{"compound": "CrRh3", "space_group": "Pm-3m", "system": "Cd substituting for Rh, 1 in 24", "method": "PET-OMat-S (machine-learned potential)", "energy of substitution [eV]": 1.0}
{"compound": "Ti3TaGa2C2", "space_group": "P3m1", "system": "Si substituting for C (next to 6 Ti), 1 in 8", "method": "MACE-MPA-0 (machine-learned potential)", "energy of substitution [eV]": 3.4}
{"compound": "SrY2O4", "space_group": "Cmcm", "system": "Ba substituting for Sr, 1 in 4", "method": "MACE-MPA-0 (machine-learned potential)", "energy of substitution [eV]": 0.6}
{"compound": "lunar caustic", "space_group": "R-3c, No. 167", "system": "Cd(Ag) center, 1-in-6 replacement", "method": "MACE-MPA-0+D3(BJ) (machine-learned potential)", "energy of substitution [eV]": -1.3}
{"compound": "TaWSe4", "space_group": "P-6m2, No. 187", "system": "Mo(W) center, 1-in-4 replacement", "method": "rev-vdW-DF2", "energy of substitution [eV]": -0.4}
{"compound": "alpha-La2W2O9", "system": "P(O) center (site 7 of 9), 1-in-18 replacement", "method": "r2SCAN", "energy of substitution [eV]": 6.4}
{"compound": "Pb6Se5Te", "space_group": "Pmmm", "system": "As substituting for Se (site 2 of 3), 1 in 20", "method": "PBEsol", "remark": "doubtful: the k-mesh, or the interpolation on it, may be too coarse", "energy of substitution [eV]": 1.3}
{"compound": "alpha′-digallium trisulfide", "space_group": "Cc, No. 9", "system": "Ge(Ga) center (site 2 of 2), 1-in-12 replacement", "method": "PET-OMat-S+D3(BJ) (machine-learned potential)", "energy of substitution [eV]": 1.5}
{"compound": "cinnabar-type cadmium(II) telluride", "system": "P(Cd) center, 1-in-12 replacement", "method": "HSE06", "remark": "doubtful: it includes the strain energy of another functional's geometry", "energy of substitution [eV]": 3.1}
{"compound": "Zr2AgIn", "space_group": "I4/mmm, No. 139", "system": "Ga(In) center, 1-in-8 replacement", "method": "r2SCAN+rVV10", "energy of substitution [eV]": -0.2}
{"compound": "YSnF7", "space_group": "P21, No. 4", "system": "Er(Y) center, 1-in-4 replacement", "method": "PET-OMat-S (machine-learned potential)", "energy of substitution [eV]": 0.0}
{"compound": "Sc2C", "space_group": "P-3m1", "system": "Ag substituting for Sc, 1 in 18", "method": "rev-vdW-DF2", "remark": "doubtful: it includes the strain energy of another functional's geometry", "energy of substitution [eV]": 1.7}
{"compound": "zirconium(IV) telluride", "space_group": "P63mc, No. 186", "system": "As(Te) center (site 2 of 2), 1-in-16 replacement", "method": "rev-vdW-DF2", "energy of substitution [eV]": 0.8}
{"compound": "MgMoN2", "space_group": "P63/mmc", "system": "As substituting for Mg, 1 in 8", "method": "AM05", "energy of substitution [eV]": 6.0}
{"compound": "niobium(II) oxide", "space_group": "Pm-3m, No. 221", "system": "Sc(Nb) center, 1-in-12 replacement", "method": "N12", "energy of substitution [eV]": -1.4}
{"compound": "HfZr4Zn5", "space_group": "P4/mmm, No. 123", "system": "Mo(Hf) center, 1-in-4 replacement", "method": "PBEsol", "energy of substitution [eV]": 1.6}